DFT results

Compound  Case  Theory  Remark  Electronic energy of the fourth transition state relative to the separated reactants (Si-O breaks) [kJ/mol]
the aqueous cleavage of the Si-O bond of SiF3-OSi(OH)3 (a cluster model of SiO2) by H3PO4 with H3O⁺  3 further explicit waters, etchant at 1 mol/L, its parts already together, associative path  ωB97M-V/SMD//B3LYP-D4  this method missed its lab check  -26.9